DFT results

PbTaO3 (space group Pm-3m)
functional: HSE06
electronic DOS in a window of about ±0.2 eV centered on the Fermi energy: 0.390 states/eV per atom

ScPdP (space group #216)
functional: r2SCAN
remark: without LO-TO splitting
maximum zone-center phonon frequency (no LO-TO splitting): 259 1/cm

Ag₂ZnSnSTe₃ (space group #8)
functional: HISS
volume per atom: 29.5 Å³/atom

SrCaPb₂TeS₃ (space group #6)
functional: r2SCAN
calculated density: 5.539 g/cm3
mean NN distance: 2.900 Å
a-axis length: 7.458 Å
lattice constant b: 4.303 Å
c: 7.558 Å
conventional-cell β: 108.8 degrees